Simulation summary

Formula	System	Method	Remark	Result
film of cubic YZn(110) on fergusonite GdNbO4(010)	-	r2SCAN+rVV10 with HSE06 band edges	this method failed a lab check: a barrier's change between two metals on one substrate; 4f levels left out	Ec − EF at the interface 0.56 eV; EF − Ev at the interface 4.63 eV
cubic Ge(110)/cubic Rb3AuO(110)	-	r2SCAN+rVV10	-	work of separation per unit area 0.68 J/m2; shortest distance across the interface 2.50 Å
Sn substituting for Si at the ScSi(010)/Si(001) interface	1.69×10¹⁴ cm⁻²	HSE06	an idealized interface; the same calculation in r2SCAN failed its lab check	interfacial segregation energy (Si bulk reference) -0.04 eV; interfacial segregation energy relative to bulk ScSi -0.20 eV; partition energy in ScSi relative to Si 0.16 eV
cubic YZn(100)/tetragonal SrMoO4(001)	-	r2SCAN+rVV10	-	shortest distance across the interface 2.17 Å; interface dipole (ID) -0.16 eV
tetragonal Zr5Te4(100)/cubic FeSi(110)	-	r2SCAN+rVV10	-	shortest distance across the interface 2.37 Å; interface dipole (ID) -1.82 eV
Mo on a Si(001) substrate	-	r2SCAN	-	interface energy E_int 0.95 J/m2
tetragonal CuGaTe2(110) on cubic CdSe(110)	-	r2SCAN+rVV10	this method missed its lab check	conduction band offset of CuGaTe2 with respect to CdSe 0.96 eV
crystalline MoAlC2/a-ZrO2, interfacial oxygen 7 nm⁻²	-	r2SCAN	a learned potential made the glass; this method failed its lab check	effective work function (EWF) 3.962 eV
film of tetragonal TiAl3(001) on zinc-blende ZnTe(100)	-	r2SCAN+rVV10 with HSE06 band edges	this method failed a lab check: a barrier's change between two metals on one substrate	Ec − EF at the interface 1.62 eV; EF − Ev at the interface 0.42 eV
Rh(111) on top of In2O3(110) (bixbyite structure)	-	r2SCAN+rVV10 with HSE06 band edges	-	Ec − EF at the interface 0.06 eV
R-3m RbLaSe2(10-14) on Pmc21 AlInN2(100) [wurtzite (11-20)]	-	r2SCAN+rVV10 with HSE06 band edges	-	valence band offset of RbLaSe2 with respect to AlInN2 0.12 eV; conduction band offset of RbLaSe2 with respect to AlInN2 0.48 eV
As substituting for Si at the TiSi(010)/Si(110) interface	1.59×10¹⁴ cm⁻²	HSE06	an idealized interface; the same calculation in r2SCAN failed its lab check	Schottky barrier height for electrons 0.46 eV; hole barrier height 0.69 eV
tetragonal GeO2(110)/2H-AgAlO2(10-10)	-	r2SCAN+rVV10	-	work of separation per unit area 0.47 J/m2; shortest distance across the interface 2.48 Å; interface dipole (ID) -0.02 eV
c-BN(110) on pyrochlore La2Zr2O7(110)	-	r2SCAN+rVV10 with HSE06 band edges	-	valence band offset of BN with respect to La2Zr2O7 0.59 eV; conduction band offset of BN with respect to La2Zr2O7 0.84 eV
fluorite CaF2(110)/orthorhombic Sn2S3(101)	-	r2SCAN+rVV10	-	work of separation per unit area 0.18 J/m2; shortest distance across the interface 2.88 Å; interface dipole (ID) -0.48 eV
a-La0.8Si0.2O1.6/WS2 monolayer	-	r2SCAN	a learned potential made the glass; this method failed its lab check	insulator density 5.597 g/cm3; ε∞ of the gate dielectric 3.793